Formula & Symmetry & Theory & Remark & Result \\
\hline
BaLa2Se4 & Fd-3m & PBEsol & - & directional harmonic mean hole mass ⟨1/m_h*⟩⁻¹ 0.857 mₑ; G_H 5.39 GPa; Young's modulus (Voigt–Reuss–Hill average) 15.51 GPa; C11 44.06 GPa; C12 41.72 GPa \\
AlGa2PO7 & Cm & r2SCAN & doubtful & directional harmonic mean hole mass ⟨1/m_h*⟩⁻¹ 2.563 mₑ \\
Al5As4Sb & I-4m2 & mBJ & doubtful & directional harmonic mean hole mass ⟨1/m_h*⟩⁻¹ 0.332 mₑ \\
B5N4Sb & I-4 & GLLB-SC & - & directional harmonic mean hole mass ⟨1/m_h*⟩⁻¹ 0.894 mₑ \\